DFT results

We ran scalar-relativistic r²SCAN on a single gas-phase pair of neutral Mg and Cu atoms (lowest electronic state found) and found that its energy of the next electron configuration found above the lowest at 1.3 Å separation is 0.56 eV, its energy of the next electron configuration found above the lowest at 1.4 Å separation is 0.74 eV and its energy of the next electron configuration found above the lowest at 1.5 Å separation is 0.90 eV. We ran transition-state theory on r²SCAN+rVV10 on the reaction RuO4 → RuO3* + O* at a full inhibitor layer of pyridine (bound by pyridine → pyridine*; 2.5 per nm²) on bare Ru(0001) slab (1.57 nm² cell, gas at 10 Pa) (remark: not checked against measurements; an unconfirmed saddle; other bonds change too; with estimated vibrations) and found that its log k_b (base 10, backward reaction, s⁻¹) at 250 °C is 11.2 and its lg of the reactive collision probability at the surface at 250 °C is 0.0. When a regular O atom near the interface of amorphous Al2O3 on β-Ga2O3(-201) (5.4 Å into the amorphous Al2O3 from interface 2, total charge +1, reaction: O-H → H on another O, sought towards the channel's middle) is calculated with HSE (remark: one path at one site in one model; the products have a lower arrangement; not checked against measurements), the reverse activation energy is 0.15 eV. We ran ωB97M-V/SMD//B3LYP-D4 on the third transition state in the aqueous cleavage of the Ti-O bond of Ti(OH)3-OSi(OH)3 (a cluster model of a silicate of Ti) by HF (3 further explicit waters, etchant at 1 mol/L, a path on which the metal first binds the new group; at this point: Ti-O breaks) and found that its Wiberg index of the scissile Ti–O bond to the leaving group is 0.07, its IAO partial charge of the central Ti is 1.58 e and its IAO atomic charge on the departing O atom is -0.91 e. When one CO2 molecule in a-SiBCN containing 8 at.% H (Si28B24N54C8H10 cell) is calculated with transition-state theory on PBE0-D3(BJ) on r²SCAN+rVV10 geometries (remark: not checked against measurements; the glass is a bond-switching model; may hold only below about 10^3 Pa; for the intact gas, which may also react with the glass; may be too low, as a cell with no path isn't counted; uncertain by an order of magnitude or more; a real film may be far more permeable; in some cells the gas reacts beyond the saddle), the log10 P (P in mol m⁻¹ s⁻¹ Pa⁻¹, dilute gas, 25 °C, median of 3 cells) is -29.7. When the reaction SiHN(CH3)2* → N(CH3)2* + SiH* on Si-terminated PtSi(011) (axes b < a < c) is calculated with harmonic transition-state theory on RPBE//rev-vdW-DF2, the log10 of the forward rate constant in s⁻¹ at 200 °C is 7.4, the log10 of the forward rate constant in s⁻¹ at 300 °C is 8.4, the log10 of the forward rate constant in s⁻¹ at 400 °C is 9.2 and the log10(k_rev/s⁻¹) at 300 °C, per site at unit coverages is 6.1. When an O atom (bonded to 1 In, 1 Ga and 1 Zn; 3.37 Å from the defect) at an O vacancy holding two H (charge 0; as two H on metals; the missing O was bonded to 2 In and 1 Ga; nearest metals In at 2.0 Å, Ga at 2.0 Å, In at 2.9 Å, Ga at 3.6 Å and Ga at 3.9 Å) in glassy InGaZnO4 is calculated with HSE06 on r²SCAN geometries (remark: such values missed their lab check; a learned potential made the glass; includes a lasting rearrangement of the glass), the C_Q (e²qQ/h) of ¹⁷O is 6.19 MHz. We ran r²SCAN-D4/SMD//B3LYP-D4 on the aqueous cleavage of the Si-H bond of Si(GeH3)2(OH)-H (a cluster model of SiGe) by HF2⁻ (3 further explicit waters, etchant at 1 mol/L, associative path) (remark: this method missed its lab check) and found that its relative Gibbs energy of the pre-reactive complex (25 °C, separated reactants as zero) is 11.5 kJ/mol, its Gibbs free energy of the first transition state (Si-F bond formation) relative to the separated reactants at 25 °C is 43.2 kJ/mol, its ΔG(separated reactants → intermediate adduct) at 25 °C is 34.2 kJ/mol, its Gibbs free energy of TS2 (Si–H cleavage and 2 H transfers) relative to the separated reactants at 25 °C is 47.2 kJ/mol and its free energy of the product complex with respect to the isolated reactants at 25 °C is -70.1 kJ/mol. We ran HSE on a Si dangling bond with mixed back-bonding (two C, one N) near nitrided-SiO2-covered 4H-SiC(11-20) (0.6 Å into the 4H-SiC from interface 1, total charge 0, reaction: Si-H → bare Si + H on a nearby anion) (remark: one path at one site in one model; this method missed its lab check) and found that its forward activation energy is 2.89 eV. We ran B2GP-PLYP-D3(BJ)//ωB97X-D3(BJ) on the gas-phase dissociative electron attachment e⁻ + CH2NH2 → NH2 + CH2⁻ (parent molecule: aminomethyl radical) (remark: not checked against measurements) and found that its thermochemical threshold at 0 K is 3.75 eV. When Pca2₁ ZrO2 with 6.25% Ce on the cation sites ((111) film at -2% biaxial strain, one quasi-random Zr30Ce2O64 cell, uniform polarization reversal with the polar and spacer layers swapping roles) is calculated with r²SCAN+rVV10, the V‡ per cation site is 34.00 Å³ and the calculated E_gap (at the transition state) is 2.60 eV. We ran RPBE on the boundary between matrix and twin for (211) twinning in C11b-phase WSi2 (remark: not checked against measurements) and found that its work of separation of the interface is 2.84 J/m2. When the reaction MoCl5 → MoCl4* + Cl* at a full inhibitor layer of 1,2,4-triazole (bound by triazole + OH* → C2H2N3* + H2O; 2.7 per nm²) on amorphous Al2O3 with 7.2 OH/nm² (1.11 nm² cell) is calculated with HSE06-D3(BJ)//r²SCAN+rVV10 (remark: not checked against measurements; from a constrained structure, not a true saddle; one patch of a glass that a learned potential made; the slab has a lower form; the top may be a constrained point on the way into the layer), the saddle-point energy relative to the isolated reactants is -0.87 eV, the activation energy from the adsorbed state is 0.89 eV and the change in transition-state energy on inhibition, inhibited minus uninhibited, most favourable site on each surface is 1.10 eV. We ran G0W0@r²SCAN on r²SCAN+rVV10 geometries on polar orthorhombic (Pca21) HfO2 ((001) film at +1% biaxial strain) (remark: not checked against measurements) and found that its calculated E_gap is 6.45 eV. When a Hf atom (in C6H16HfN2; bonded to 2 N, and to 2 O of the surface) of the adsorbed product of the step O-H* + O-Hf(NEtMe)3* → (O)2Hf(NEtMe)2* + HNEtMe (earlier: Hf(NEtMe)4 binds at O-H and loses NEtMe as HNEtMe) on amorphous SiO2 with 4.1 OH groups/nm² (coverage 0.69 per nm²) is calculated with HSE06 ΔSCF on r²SCAN+rVV10 geometries (remark: its lab check passed, but had no case like this; one small patch, and a learned potential made the glass; the surface is metastable, as it has a lower form; its calibration, in a metal, may not carry over; the product may have lower forms; less sure for a transition metal in a compound), the E_B(Hf 4f7/2) (adsorbate-free surface E_vac = 0, calibrated to one experimental line) is 21.53 eV. When the elementary step BBr3* + * → BBr2* + Br* on Mo(111) is calculated with optB88-vdW//rev-vdW-DF2 (remark: the same calculation in rev-vdW-DF2 missed its lab check; a reactant or product has no intact minimum), the energy barrier for the surface reaction from the adsorbed initial state is 0.00 eV and the apparent activation barrier, referenced to the gas-phase reactant is -3.09 eV. When Ta-Si divacancy in Ta2Si [I4/mcm] is calculated with RPBE + transition-state theory with r²SCAN vibrations (remark: the same calculation in r2SCAN missed its lab check on diffusion in compounds), the log10 of the defect diffusion coefficient along the c axis in cm²/s at 300 °C is -9.2. When the sublimation 1/2 Ga2(tBu)4(CH5N2)2(s) → GaC9H23N2(g) (CH5N2 has SMILES CN[NH-]) (molecular crystal, space group P21/c, 4 formula units per primitive cell) is calculated with r²SCAN-D4//rev-vdW-DF2 (remark: the same calculation in rev-vdW-DF2 missed its lab check on differences between like compounds), the ΔE_sub (static, no vibrations) is 151.7 kJ/mol and the latent heat of sublimation at 298 K, estimated by subtracting 2RT from the static energy is 146.8 kJ/mol. When CH2NH_ads on tungsten (110) is calculated with detailed balance with unit sticking on optB88-vdW//rev-vdW-DF2 (remark: the same calculation in rev-vdW-DF2 missed its lab check on binding energies), the log10 k_des (s⁻¹) at 200 °C is -10.6, the log10 k_des (s⁻¹) at 300 °C is -5.7 and the log10 k_des (s⁻¹) at 400 °C is -2.3. When gaseous Al(OMe)2 (name: dimethoxoaluminium) is calculated with r²SCAN-D4//ωB97X-D3(BJ) (remark: not checked against measurements), the vertical IE is 8.15 eV, the IE_ad is 6.98 eV, the E(neutral) − E(anion) with both at the neutral equilibrium geometry is 0.93 eV, the EA (adiabatic) is 1.33 eV and the vertical detachment energy (VDE) of the anion is 1.68 eV. We ran r²SCAN+rVV10 on the band of the symmetric C-H stretch of CH3 bonded to C (3 modes per cell) at the reacting site after the step Si-H* + Hf(NEtMe)4 → Si-Hf(NEtMe)3* + HNEtMe on H-passivated Si(111) surface with one H bonded to each top-layer Si (1.2 nm² cell) (remark: the product may have lower forms) and found that its mean internuclear distance r of the bonds taking part in the stretch is 1.094 Å and its Cartesian harmonic force constant k coupling the two atoms along their bond is 29.7 eV/Å². When an O vacancy close to the interface of a HfO2/SiO2 gate stack on Si0.75Ge0.25(001) biaxially strained to match Si (0.3 Å into the Si0.75Ge0.25 from interface 1, the upper (001) face of Si0.75Ge0.25 against SiO2, total charge 0, reaction: Si-Si + H2O → Si-OH + H-Si) is calculated with RPBE (remark: one path at one site in one model; not checked against measurements), the energy of the reaction-path starting point relative to the neutral site and H2O at infinite separation is -0.96 eV, the ΔE_TS vs. neutral site + H2O(g) is 2.13 eV and the FS energy referenced to the separated reactants, neutral site and gas-phase H2O is 0.66 eV. When a Ga atom (neighbours O at 1.85, 1.92, 1.92 and 1.95 Å; H at 1.90 Å; nearest metal In at 2.99 Å; 1.9 Å from the defect) at interstitial H (charge -1; as H on metal; nearest metals Ga at 1.9 Å, In at 2.0 Å, Zn at 2.5 Å, In at 3.0 Å and In at 3.1 Å) in amorphous 2:1:1 indium-gallium-zinc oxide is calculated with HSE06 ΔSCF on r²SCAN geometries (remark: not checked against measurements; a learned potential made the glass; usually not the lowest form at this charge; without the cell's charged background, about 0.2 eV higher per unit of positive charge), the Ga 2p core-level binding energy shift relative to the Ga average in the defect-free film is 0.08 eV. When the gas-phase reaction Al(CH3CH(CH3)O)(CH3)2 + SiF(OH)(OSiH3)2 → Al(OSiF(OSiH3)2)(CH3CH(CH3)O)(CH3) + CH4 (second reactant: a molecular model of a silanol beside a fluoride; surface modeled: silica) is calculated with transition-state theory with Eckart tunneling on PW6B95-D3(BJ)//ωB97X-D3(BJ) (remark: not checked against measurements; overstated, as the saddle lies below the reactants), the log10 k_HPL at 100 °C (k in cm³/molecule/s) is -13.5, the log10 k_HPL at 200 °C (k in cm³/molecule/s) is -14.6, the log10 k_HPL at 300 °C (k in cm³/molecule/s) is -15.2 and the log10 k_HPL at 400 °C (k in cm³/molecule/s) is -15.6. When the gas-phase ligand exchange RhCl(PF3)2 + SiH3N(CH3)2 → Rh(N(CH3)2)(PF3)2 + SiH3Cl is calculated with ωB97X-D3(BJ), the ΔS of reaction at 1 bar and 298 K is -19.4 J/(mol K) and the ZPE contribution to the enthalpy of reaction is -1.8 kJ/mol. We ran r²SCAN+rVV10 on a free-standing (0001) film of 9 cation layers cut from layered hexagonal (P63/mmc) AlN (indexed on a 3.3 × 3.3 × 4.1 Å cell, bare) (remark: not checked against measurements; the k-mesh can miss a band edge) and found that its electron affinity measured from the bulk E_C to the mean of the two surface vacuum levels is 0.98 eV. We ran DLPNO-CCSD(T)/CBS//B3LYP-D4 plus ωB97M-V/SMD solvation on the aqueous reaction H9FN6Si4 (SMILES F[Si]12N[SiH]3N[SiH](N[SiH](N3)N1)N2) + H3PO4 → H12FN6O4PSi4 (SMILES N[SiH]1N[SiH]2N[SiH](N1)N[Si](F)(OP(=O)(O)O)N2) (undissociated molecules at 1 mol/L in pure water, no explicit solvent) (remark: checked against only a few measurements) and found that its free energy of reaction ΔG_r (T = 25 °C) is -136.6 kJ/mol. We ran r²SCAN+rVV10 on Sc/Nb co-substituted Pca2₁ Hf0.5Zr0.5O2 (Sc on 12.5% of cation sites, Nb on 12.5% of cation sites) (stress-free, one quasi-random Hf12Zr12Sc4Nb4O64 cell, uniform polarization reversal with the polar and spacer layers swapping roles) (remark: another path to the same state is lower) and found that its V‡ per cation site is 35.09 Å³ and its calculated E_gap (at the transition state) is 3.87 eV. We ran HSE06-D3//r²SCAN+rVV10 on AlMe3 adsorbed on fluorinated bixbyite In2O3(111), with 10.1 F per nm² (coverage 0.56 per nm², intact) (remark: not checked against measurements; partly dissociated, with a bond stretched by over 18%; one of several forms of this termination; counts from the monomer, though the vapour can be largely dimers; at best metastable, as a reacted form is lower in r2SCAN+rVV10) and found that its adsorption energy, negative when adsorption is favourable is -2.22 eV. We ran HSE06 on r²SCAN+rVV10 geometries on HfO2:Mg (Pca2₁, 3.12% cation-site substitution, 1.56% of O sites vacant for charge balance) ((111) film at +2% biaxial strain, one quasi-random Hf31MgO63 cell, uniform polarization reversal with oxygen crossing the cation planes, through Pbcm) (remark: not checked against measurements) and found that its polarization switching barrier is 193.4 meV per formula unit. When gaseous MoH2CpI is calculated with ωB97M-V//ωB97X-D3(BJ), the singlet–triplet energy difference (triplet minus singlet) is 25.6 kJ/mol. When tetragonal P42/nmc ZrO2 with Ba substituting 3.12% of the cation sites and charge-compensating vacancies on 1.56% of the O sites (clamped to the polar phase's (111) plane at 0% biaxial strain, in its own lowest orientation, one quasi-random Zr31BaO63 cell) is calculated with r²SCAN+rVV10 (remark: not checked against measurements), the smallest of the three pseudocubic lattice parameters is 5.111 Å, the intermediate axis length of the pseudocubic unit cell is 5.113 Å and the maximum pseudocubic lattice parameter is 5.221 Å.